DFT results

| formula | case | method | remark | apparent activation energy relative to the gas-phase reactant [eV] |
|---|---|---|---|---|
| HCOOH* dissociation to COOH* and H* on the PhEt-covered Mo(110) surface (1.7 PhEt/nm²) | 1.75 nm² cell, PhEt: ethylbenzene | RPBE//rev-vdW-DF2 | the barrier may be too high, as the path starts above the reactants' lowest state; the search may have missed a lower arrangement of the layer; any barrier to entering the layer is left out | -0.24 |